First-principles data

Within harmonic transition-state theory on optB88-vdW//rev-vdW-DF2, the reaction Al(C2H5)2(EtCp)* → Al(C2H5)2* + (EtCp)* on Al/Ni-terminated NiAl(110) (remark: the same calculation in rev-vdW-DF2 missed its lab check on barriers; only an estimate, as no saddle converged) is found to have a log10 of the backward rate constant in s⁻¹ (300 °C, per site at unit coverages) of 7.4 and a log10 of the reaction probability per collision from the gas (300 °C) of 0.0. Within r²SCAN molecular dynamics, one impact of a neutral 25 eV Ar atom on initially clean buckled-dimer Si(100)-p(2×2) with 13.5 F atoms added per nm² (incident along the normal, aimed at a point 0.1 Å from the middle of the widest gap between the top atoms, on a line that passes 1.44 Å from F 0.5 Å below the top and 0.89 Å from Si 3.5 Å below the top, slab at 0 K, depths below the host's highest atom, negative above it) (remark: one trajectory, not a mean) is found to have a kinetic energy of the projectile (at 672.5 fs) of 0.54 eV. polar orthorhombic (Pca21) HfO2 with La on 3.12% of the cation sites, Sc on 3.12% of the cation sites and compensating vacancies on 1.56% of the O sites (stress-free, one quasi-random Hf30LaScO63 cell, uniform polarization reversal with the polar and spacer layers swapping roles) was studied in r²SCAN+rVV10 (remark: not checked against measurements), where its energy of the reversed state relative to the start, with the dopants left in place equals 18.2 meV per formula unit and its spontaneous polarization (half the charge switched along c) equals 48.9 μC/cm². Within ωB97X-D3(BJ), gaseous ZrCl3(NHMe)⁺ (doublet, cation of: trichloro(methylamido)zirconium) is found to have a Hirshfeld charge on the Zr atom of 0.78 e, a Hirshfeld charge on each Cl atom of -0.08 e, a Hirshfeld charge on the methylamido ligand of 0.46 e, a Hirshfeld spin population on the Zr atom of 0.03, a Hirshfeld spin population on each Cl atom of 0.00 and a Hirshfeld spin population on the methylamido ligand of 0.94. wurtzite-type AlN with calcium substituted on 8.33% and hafnium on 8.33% of the cation sites ((0001) film, equibiaxial strain -2%, one SQS realization, cell contents Al<sub>40</sub>Ca<sub>4</sub>Hf<sub>4</sub>N<sub>48</sub>) was studied in LDA (remark: not checked against measurements), where its static permittivity perpendicular to c (at fixed strain) equals 8.89 and its static permittivity along c (at fixed strain) equals 10.91. MoO<sub>2</sub>Br<sub>2</sub> + Si<sub>2</sub>H<sub>6</sub> → MoO<sub>2</sub>(SiH<sub>3</sub>)Br + SiH<sub>3</sub>Br (silylation, gas phase) was studied in ωB97X-D3(BJ), where its Mo-Br distance (reacting bond in the first reactant) equals 2.38 Å, its Mo-Br Mayer bond order (reacting bond in the first reactant) equals 1.03, its Hirshfeld charge on the Mo in the first reactant equals 0.83 e, its Si-Si distance (reacting bond in the second reactant) equals 2.33 Å, its Si-Si Mayer bond order (reacting bond in the second reactant) equals 0.95 and its Hirshfeld charge on the Si at the reaction site in the second reactant equals 0.2 e. A Zn atom (bonded to 4 O; 2.31 Å from the defect) at interstitial H (charge -1; as H on metal; nearest metals Zn at 1.6 Å, Zn at 1.9 Å, Zn at 2.1 Å, Zn at 2.3 Å and Zn at 3.0 Å) in amorphous 2:1:3 indium-gallium-zinc oxide was studied in HSE06 on r²SCAN geometries (remark: such values missed their lab check; a learned potential made the glass; usually not the lowest form at this charge), where its quadrupole coupling C_Q of ⁶⁷Zn equals -30.9 MHz. the fcc Cu Σ13 (320)[001] symmetric tilt grain boundary containing S (one impurity atom per 0.69 nm²) was studied in PBEsol (remark: only its sign in r2SCAN was checked against measurements), where its Rice-Wang change in the work of separation per solute atom (negative if embrittling) (solute at its most stable site on either fracture surface) equals -1.62 eV.